Calculated properties

We ran HSE06@PBE on 8H-ZnS [P63mc] (+2.4% biaxial strain in the (0001) plane) and found that its calculated band gap is 3.03 eV. Experimentally, unstrained ZnS (8H, P63mc) has a band gap of 3.83 eV. When 2H-carborundum (-1.5% uniaxial deformation along [11-20]) is calculated with PBE0@PBE, the calculated band gap is 3.68 eV. As measured, unstrained SiC (2H, P63mc) has a band gap of 3.2 eV. We ran GW (G₀W₀@PBE) on HfGeO4 (hafnium germanate) [No. 115] (lattice fixed to that of HfTiO4) and found that its calculated band gap is 1.78 eV. When Zn2SeTe [No. 115] is calculated with DFT-LDA, the calculated band gap is 0.91 eV. Experimentally, ZnSe0.5Te0.5 (alloy, F-43m) has a band gap of 2.12 eV.